DFT results

## the reaction MoOBr4* → MoBr4* + O* on Si-terminated tetragonal MoSi2(112)
rev-vdW-DF2 results
remark: this method missed its lab check; the surface itself rearranges; a lower path, on which other bonds change too, may exist; only an estimate, as no saddle converged
activation energy from the adsorbed reactant: 0.33 eV